1. amorphous InGaZnO_x (In/Ga/Zn molar ratio 2/3/1), Ga atom (bonded to 4 O; 3.99 Å from the defect) at an O vacancy holding one H (charge +1; as H on metal; the missing O was bonded to 1 In, 2 Ga and 1 Zn; nearest metals Ga at 2.0 Å, Zn at 2.1 Å, In at 2.3 Å, Ga at 2.4 Å and Ga at 3.4 Å): LAK on r2SCAN geometries (remark: such values missed their lab check; a learned potential made the glass; includes a lasting rearrangement of the glass) ⁷¹Ga C_Q 13.8 MHz
2. amorphous InGaZnO_x (In/Ga/Zn molar ratio 2/1/1), Ga atom (neighbours O at 1.86, 1.91, 1.96 and 1.97 Å; H at 1.79 Å; nearest metal Zn at 2.88 Å; 1.7 Å from the defect) at an O vacancy holding two H (charge +2; as one H on metal and a hydroxyl; the missing O was bonded to 1 In, 2 Ga and 1 Zn; nearest metals Ga at 1.7 Å, Zn at 2.0 Å, In at 2.2 Å, Ga at 2.9 Å and In at 3.8 Å): DFT-r2SCAN (remark: such values missed their lab check; a learned potential made the glass) ⁷¹Ga C_Q 28.1 MHz, quadrupolar asymmetry parameter η<sub>Q</sub> 0.06
3. amorphous InGaZnO_x (In/Ga/Zn molar ratio 3/1/1), Ga atom (bonded to 5 O; 3.05 Å from the defect) at interstitial H (charge -1; as a hydroxyl; nearest metals Zn at 2.3 Å, In at 2.5 Å, Zn at 2.5 Å, In at 2.7 Å and In at 3.0 Å): HSE06 on r2SCAN geometries (remark: such values missed their lab check; a learned potential made the glass; metals trap two of the electrons, and in HSE06 such forms are almost never as stable as charge +1) ⁷¹Ga C_Q -29.9 MHz
4. amorphous InGaZnO_x (In/Ga/Zn molar ratio 1/2/1), Ga atom (bonded to 4 O; 2.96 Å from the defect) at interstitial H (charge -1; as a hydroxyl; nearest metals Ga at 2.4 Å, Ga at 2.4 Å, In at 2.8 Å, Ga at 2.9 Å and Ga at 3.0 Å): DFT-r2SCAN (remark: such values missed their lab check; a learned potential made the glass; it may ionize in a larger cell; metals trap two of the electrons, and in HSE06 such forms are almost never as stable as charge +1; includes a lasting rearrangement of the glass; the sign means little, as η is near 1) ⁷¹Ga C_Q 13.8 MHz, quadrupolar asymmetry parameter η<sub>Q</sub> 0.93